We ran r2SCAN+rVV10 on the reaction SbH3(g) → SbH2* + H* (dissociative adsorption) at two neighbouring rebonded atoms at a step's foot (bare Si and bare Si) on otherwise hydrogen-covered silicon (001)-(2×1) surface with SB steps in the rebonded configuration (4.73 nm² supercell) and found that its Sb-Si bond length of the newly formed bond in the product is 2.59 Å and its H-Si bond length of the newly formed bond in the product is 1.49 Å.